{"compound": "CH2N* → HCN* + H* on the Si/Ti-terminated C54-TiSi2(131) surface (lattice parameters a < b < c)", "method": "harmonic transition-state theory on rev-vdW-DF2", "remark": "this method missed its lab check on barriers; the surface itself rearranges", "log10 of the backward rate constant in s⁻¹ (300 °C, per site at unit coverages)": 9.1}
{"compound": "surface reaction Si2H6_ads → SiH3SiH2_ads + H_ads on Mo(110) with 7.1 × 10¹⁴ cm⁻² of preadsorbed F", "system": "1.12 nm² cell", "method": "harmonic transition-state theory on rev-vdW-DF2", "remark": "this method missed its lab check on clean surfaces' barriers; the layer rearranges into a higher form than its reference, and a lower one may exist; an adsorbate has partly split; the barrier may be far too high, as the path may not begin at the reactant's lowest pose", "log10 of the backward rate constant in s⁻¹ (300 °C, per site at unit coverages)": 0.5}
{"compound": "the reaction SiH3SiHSiH3* → SiH3SiH* + SiH3* on Si-terminated hexagonal MoSi2(10-11)", "method": "harmonic transition-state theory on rev-vdW-DF2", "remark": "this method missed its lab check on barriers; the surface itself rearranges; a lower path, on which other bonds change too, may exist; the barrier may be far too high, as the path may not begin at the reactant's lowest pose", "log10 of the backward rate constant in s⁻¹ (300 °C, per site at unit coverages)": 1.4}
{"compound": "the reaction Ru(dmbd)(CO)3* → Ru(CO)3* + dmbd* on Ru(0001)", "system": "dmbd: 2,3-dimethylbutadiene", "method": "harmonic transition-state theory on optB88-vdW//rev-vdW-DF2", "remark": "the same calculation in rev-vdW-DF2 missed its lab check on barriers; the path may rise further; only an estimate, as no saddle converged", "log10 of the backward rate constant in s⁻¹ (300 °C, per site at unit coverages)": -1.7, "log10 of the reaction probability per collision from the gas (300 °C)": 0.0}